Simulation summary

LDA run on Ga5Al2Sb7 (P1, #1), neutral antimony-on-gallium antisite (Sb_{Ga}) (site 2 of 3), 28-atom cell, from the pure elements (remark: doubtful: it includes the strain energy of another functional's geometry) finished: defect formation energy = 1.59 eV
PET-OMat-S (machine-learned potential) run on Sr3La3ScSe8 (R-3m, #166), neutral selenium vacancy defect (Vac_{Se}) (5-fold site), 30-atom cell, from the pure elements finished: defect formation energy = 4.48 eV
HSE06 run on YPt2Zn (P4/mmm, #123), neutral platinum vacancy defect (Vac_{Pt}), 32-atom cell, from the pure elements (remark: doubtful: it includes the strain energy of another functional's geometry) finished: defect formation energy = 2.00 eV
HSE06 run on La2Ir3CuAl4 (C222, #21), neutral copper-on-aluminum antisite (Cu_{Al}) (site 1 of 3), 30-atom cell, from the pure elements (remark: doubtful: it includes the strain energy of another functional's geometry) finished: defect formation energy = 1.49 eV
HSE06 run on In7As5Sb2 (Immm), neutral In vacancy (site 2 of 4), 28-atom cell, from the pure elements (remark: doubtful: it includes the strain energy of another functional's geometry) finished: defect formation energy = 1.83 eV
optB88-vdW run on RuAuZn2 (P4/mmm, #123), neutral zinc-on-gold antisite (Zn_{Au}), 32-atom cell, from the pure elements (remark: doubtful: it includes the strain energy of another functional's geometry) finished: defect formation energy = -0.24 eV
r2SCAN run on In7As2Sb5 (C2/m, #12), neutral antimony vacancy defect (Vac_{Sb}) (site 2 of 3), 42-atom cell, from the pure elements finished: defect formation energy = 0.22 eV
r2SCAN run on Mg3GaAlN4 (Cc, #9), neutral aluminum-on-magnesium antisite (Al_{Mg}) (site 3 of 3), 36-atom cell, from the pure elements finished: defect formation energy = 2.16 eV
TM run on MgLa2YO (P4/mmm, #123), neutral magnesium vacancy defect (Vac_{Mg}), 40-atom cell, from the pure elements (remark: doubtful: it includes the strain energy of another functional's geometry) finished: defect formation energy = 2.12 eV
MS-B86bl run on RuNbO4 (R-3m, #166), neutral niobium vacancy defect (Vac_{Nb}), 24-atom cell, from the pure elements (remark: doubtful: it includes the strain energy of another functional's geometry) finished: defect formation energy = 3.22 eV
SCAN+rVV10 run on Au3In4Sn2 (I-4m2, #119), neutral carbon interstitial (C_{i}), 45-atom cell, from the pure elements (remark: doubtful: it includes the strain energy of another functional's geometry) finished: defect formation energy = 3.83 eV
r2SCAN run on In5AlP3As3 (P1), neutral In vacancy (site 3 of 5), 24-atom cell, from the pure elements finished: defect formation energy = 4.26 eV
PET-OMat-S (machine-learned potential) run on NbMoN2 (P-6m2), neutral Nb vacancy, 36-atom cell, from the pure elements finished: defect formation energy = 0.48 eV
PBEsol run on ordered Hf0.5Zr0.5In0.5Al0.5 (P4mm, #99), neutral hafnium self-interstitial (Hf_{i}), 32-atom cell, from the pure elements finished: defect formation energy = 4.40 eV
SOGGA11 run on Nb3WSi2C6 (P3m1, #156), neutral silicon vacancy defect (Vac_{Si}) (site 1 of 2), 36-atom cell, from the pure elements (remark: doubtful: it includes the strain energy of another functional's geometry) finished: defect formation energy = 4.51 eV
HSE06 run on ordered Sc0.5In0.5N (Pmmm, #47), neutral lithium interstitial (Li_{i}), 24-atom cell, from the pure elements (remark: doubtful: it includes the strain energy of another functional's geometry) finished: defect formation energy = 2.73 eV